{"formula": "monoclinic La2SiO5 (100) on a cubic Cu (110) substrate", "xc": "r2SCAN+rVV10", "remark": "an idealized interface; this method failed its lab check", "inverse interface capacitance with frozen ions [m²/F]": -0.1, "added equivalent oxide thickness with frozen ions [Å]": 0.0}
{"formula": "Fm-3m MgO(100) on Fm-3m Ni(111)", "xc": "r2SCAN+rVV10", "remark": "an idealized interface; this method failed its lab check", "inverse interface capacitance with frozen ions [m²/F]": -1.1, "added equivalent oxide thickness with frozen ions [Å]": -0.4}
{"formula": "tetragonal HfO2 (001) (distorted by relaxation) on a cubic Mo (100) substrate", "xc": "r2SCAN+rVV10", "remark": "an idealized interface; this method failed its lab check", "inverse interface capacitance with frozen ions [m²/F]": -1.1, "added equivalent oxide thickness with frozen ions [Å]": -0.4}
{"formula": "trigonal GeO2 (10-10) on a cubic Pd (111) substrate", "xc": "r2SCAN+rVV10", "remark": "an idealized interface; this method failed its lab check", "inverse interface capacitance with frozen ions [m²/F]": -3.1, "added equivalent oxide thickness with frozen ions [Å]": -1.1}
{"formula": "amorphous SiO2 on a 3C-SiC (001) substrate, slab 1 of 3", "xc": "r2SCAN+rVV10", "remark": "an idealized interface; not checked against measurements", "inverse interface capacitance with frozen ions [m²/F]": 8.3, "added equivalent oxide thickness with frozen ions [Å]": 2.8}
{"formula": "orthorhombic YAlO3 (001) on a cubic Mo (110) substrate", "xc": "r2SCAN+rVV10", "remark": "an idealized interface; this method failed its lab check", "inverse interface capacitance with frozen ions [m²/F]": -0.7, "added equivalent oxide thickness with frozen ions [Å]": -0.3}
{"formula": "tetragonal TeO2 (101) on a cubic ZrN (100) substrate", "xc": "r2SCAN+rVV10", "remark": "an idealized interface; this method failed its lab check", "inverse interface capacitance with frozen ions [m²/F]": 1.1, "added equivalent oxide thickness with frozen ions [Å]": 0.4}
{"formula": "cubic HfO2 (111) on a 1L-MoS2 substrate", "xc": "r2SCAN+rVV10", "remark": "an idealized interface; this method failed its lab check", "inverse interface capacitance with frozen ions [m²/F]": 11.1, "added equivalent oxide thickness with frozen ions [Å]": 3.8}
{"formula": "Fm-3m CaF2(111) on Fm-3m CoSi2(111)", "xc": "r2SCAN+rVV10", "remark": "an idealized interface; this method failed its lab check", "inverse interface capacitance with frozen ions [m²/F]": 0.3, "added equivalent oxide thickness with frozen ions [Å]": 0.1}
{"formula": "monoclinic HfZrO4 (10-2) on a 1L-WSe2 substrate", "xc": "r2SCAN+rVV10", "remark": "an idealized interface; this method failed its lab check", "inverse interface capacitance with frozen ions [m²/F]": 9.2, "added equivalent oxide thickness with frozen ions [Å]": 3.2}
{"formula": "orthorhombic ZrO2 (100) on an orthorhombic NiSi (001) substrate", "xc": "r2SCAN+rVV10", "remark": "carriers leaked into the film; an idealized interface; this method failed its lab check", "inverse interface capacitance with frozen ions [m²/F]": -0.2, "added equivalent oxide thickness with frozen ions [Å]": -0.1}
{"formula": "Fm-3m MgO(100) on Fm-3m Au(100)", "xc": "r2SCAN+rVV10", "remark": "an idealized interface; this method failed its lab check", "inverse interface capacitance with frozen ions [m²/F]": -0.9, "added equivalent oxide thickness with frozen ions [Å]": -0.3}
{"formula": "epitaxial SrTiO3 on a Si (001) substrate, with 4 added O atoms", "xc": "r2SCAN+rVV10", "remark": "an idealized interface; not checked against measurements", "inverse interface capacitance with frozen ions [m²/F]": 12.0, "added equivalent oxide thickness with frozen ions [Å]": 4.1}
{"formula": "hexagonal AlN (11-20) on a cubic Nb (100) substrate", "xc": "r2SCAN+rVV10", "remark": "an idealized interface; this method failed its lab check", "inverse interface capacitance with frozen ions [m²/F]": -1.3, "added equivalent oxide thickness with frozen ions [Å]": -0.4}
{"formula": "rhombohedral Ga2O3 (0001) on a cubic Al (111) substrate", "xc": "r2SCAN+rVV10", "remark": "an idealized interface; this method failed its lab check", "inverse interface capacitance with frozen ions [m²/F]": -0.1, "added equivalent oxide thickness with frozen ions [Å]": 0.0}
{"formula": "cubic SrF2 (110) on a tetragonal Mo2N (001) substrate", "xc": "r2SCAN+rVV10", "remark": "an idealized interface; this method failed its lab check", "inverse interface capacitance with frozen ions [m²/F]": 1.3, "added equivalent oxide thickness with frozen ions [Å]": 0.4}
{"formula": "tetragonal LaOF (001) on a cubic HfN (100) substrate", "xc": "r2SCAN+rVV10", "remark": "an idealized interface; this method failed its lab check", "inverse interface capacitance with frozen ions [m²/F]": -2.4, "added equivalent oxide thickness with frozen ions [Å]": -0.8}
{"formula": "cubic MgAl2O4 (100) on a hexagonal WN (10-12) substrate", "xc": "r2SCAN+rVV10", "remark": "an idealized interface; this method failed its lab check", "inverse interface capacitance with frozen ions [m²/F]": 0.7, "added equivalent oxide thickness with frozen ions [Å]": 0.3}
{"formula": "amorphous Si3N4 on a Si (111) substrate, slab 3 of 3", "xc": "r2SCAN+rVV10", "remark": "an idealized interface; not checked against measurements", "inverse interface capacitance with frozen ions [m²/F]": 1.8, "added equivalent oxide thickness with frozen ions [Å]": 0.6}
{"formula": "trigonal La2O3 (0001) on a hexagonal Co (0001) substrate", "xc": "r2SCAN+rVV10", "remark": "an idealized interface; this method failed its lab check", "inverse interface capacitance with frozen ions [m²/F]": -1.4, "added equivalent oxide thickness with frozen ions [Å]": -0.5}
{"formula": "R-3c AlF3(10-14) on Fm-3m Rh(111)", "xc": "r2SCAN+rVV10", "remark": "an idealized interface; this method failed its lab check", "inverse interface capacitance with frozen ions [m²/F]": -0.3, "added equivalent oxide thickness with frozen ions [Å]": -0.1}
{"formula": "tetragonal MgF2 (101) on a cubic Fe (110) substrate", "xc": "r2SCAN+rVV10", "remark": "an idealized interface; this method failed its lab check", "inverse interface capacitance with frozen ions [m²/F]": -0.2, "added equivalent oxide thickness with frozen ions [Å]": -0.1}
{"formula": "tetragonal MgF2 (100) on a hexagonal WN (10-10) substrate, which rearranged", "xc": "r2SCAN+rVV10", "remark": "an idealized interface; this method failed its lab check", "inverse interface capacitance with frozen ions [m²/F]": 3.7, "added equivalent oxide thickness with frozen ions [Å]": 1.3}
{"formula": "P63/mmc BN(0001) on Fm-3m Ag(111)", "xc": "r2SCAN+rVV10", "remark": "an idealized interface; this method failed its lab check", "inverse interface capacitance with frozen ions [m²/F]": 2.3, "added equivalent oxide thickness with frozen ions [Å]": 0.8}